LaAg5Se4 (C2/m, No. 12), (100) in-plane biaxial strain of -1.6% by MACE-MPA-0 (machine-learned potential) => volume per atom 24.6 Å³/atom